Calculated properties

compound, space group, case, theory, E_vac − E_CBM [eV]
rhombohedral ThOHCl, "R-3m, No. 166", "two-dimensional crystal, 2 layers", rVV10, 4.14
orthorhombic K2Ag2GeS4 (001), "Fddd, No. 70", 5.2 Å film, DFT (LDA), 3.02